First-principles data

1. adsorbate-free Co(0001), surface Co atom (bonded to 9 Co, and to 2 C of the adsorbate; 0.2 Å above the adsorbate-free surface's top heavy atom) beside reacted AlEt3 (split into C4H10Al (on Co) and C2H5 (on Co)), surface concentration Γ = 1.19 nm⁻²: r²SCAN ΔSCF on r²SCAN+rVV10 geometries (remark: its lab check passed, but had no case like this; its calibration, in a metal, may not carry over; other products may be lower; about the mean of a spin-split line) core-level Co 2p3/2 binding energy (from the Fermi level, calibrated to one measured line) 778.37 eV